amorphous SiO2 with 4.1 OH per 100 Å² of surface, reaction [C5H15N2Si]* + Ru(tmm)(CO)3 → [C5H15N2Si]Ru(tmm)(CO)2* + CO (Ru(tmm)(CO)3 = tricarbonyl(trimethylenemethane)ruthenium) at a full inhibitor layer of tris(dimethylamino)(methyl)silane (bound by SiMe(NMe2)3 + H* → SiC5H15N2* + C2H7N; 1.4 per nm²), 1.45 nm² cell
functional: r²SCAN+rVV10
remark: not checked against measurements; an unconfirmed saddle; one patch of a glass that a learned potential made; the slab has a lower form
ETS − E(separated reactants): 1.37 eV
reaction barrier from the adsorbed state: 2.01 eV

clean Ru(0001), reaction C6H13S* + H2 → HexSH + H* at a full inhibitor layer of hexanethiol (bound by HexSH → C6H13S* + ½ H2; 5.7 per nm²), 1.57 nm² cell
functional: optB88-vdW//r²SCAN+rVV10
remark: r2SCAN+rVV10 missed its lab check on layers' densities and losses; a higher saddle may lie on the way; a lower path may exist
ETS − E(separated reactants): 1.06 eV
largest barrier from a minimum on the path itself: 0.98 eV

amorphous Si3N4 surface with 4.3 NH2 nm⁻² and 4.3 NH nm⁻², reaction [C2H3O2]* + Mo(MeCp)(CO)2(NO) → [C2H3O2]Mo(MeCp)(CO)(NO)* + CO (Mo(MeCp)(CO)2(NO) = dicarbonyl(methylcyclopentadienyl)(nitrosyl)molybdenum) at a full inhibitor layer of acetic acid (bound by AcOH + NH2* → C2H3O2* + NH3; 4.3 per nm²), 1.16 nm² cell
functional: optB88-vdW//r²SCAN+rVV10
remark: not checked against measurements; an unconfirmed saddle; its edge-sharing tetrahedra may be unusually reactive; one patch of a glass that a learned potential made; the slab has a lower form
ETS − E(separated reactants): 0.86 eV
reaction barrier from the adsorbed state: 1.93 eV

amorphous HfO2 with 6.7 OH per 100 Å² of surface, reaction O-H* + Ru(EtCp)2 → O-Ru(EtCp)* + EtCpH (Ru(EtCp)2 = bis(ethylcyclopentadienyl)ruthenium) at a full inhibitor layer of 3-hexyne (bound by hexyne + H* → C6H11*; 2.5 per nm²), less one molecule per cell,, 1.19 nm² cell
functional: r²SCAN+rVV10
remark: not checked against measurements; from a constrained structure, not a true saddle; one patch of a glass that a learned potential made
ETS − E(separated reactants): 1.37 eV
ETS(inhibited) − ETS(uninhibited), each at its best site: 0.69 eV

bare (100) face of TiN, reaction C4H12NSi* + H2O → C4H13NOSi + H* at a full inhibitor layer of bis(dimethylamino)dimethylsilane (bound by SiMe2(NMe2)2 → SiC4H12N* + C2H6N*; 1.1 per nm²), 1.78 nm² cell
functional: rev-vdW-DF2//r²SCAN+rVV10
remark: r2SCAN+rVV10 missed its lab check on layers' densities and losses; from a constrained structure, not a true saddle; its electronic state is in doubt
ETS − E(separated reactants): 1.72 eV

amorphous Al2O3 with 7.2 OH per 100 Å² of surface, reaction O-H* + GaMe3 → O-GaMe2* + CH4 (GaMe3 = trimethylgallium) at a full inhibitor layer of aniline (bound by aniline + OH* → C6H6N* + H2O; 4.5 per nm²), less one molecule per cell,, 1.11 nm² cell
functional: ωB97M-V//r²SCAN+rVV10
remark: not checked against measurements; a higher saddle may lie on the way; one patch of a glass that a learned potential made; the slab has a lower form
ETS − E(separated reactants): 0.32 eV
reaction barrier from the adsorbed state: 1.34 eV
ETS(inhibited) − ETS(uninhibited), each at its best site: 1.04 eV

bare W(110), reaction HfCl4 → HfCl3* + Cl* at a full inhibitor layer of 1,3-diisopropylimidazol-2-ylidene (bound by IiPr → C9H15N2* + ½ H2; 1.3 per nm²), less one molecule per cell,, 1.48 nm² cell
functional: r²SCAN+rVV10
remark: not checked against measurements; from a constrained structure, not a true saddle
ETS − E(separated reactants): -2.80 eV
reaction barrier from the adsorbed state: 0.47 eV
ETS(inhibited) − ETS(uninhibited), each at its best site: 0.22 eV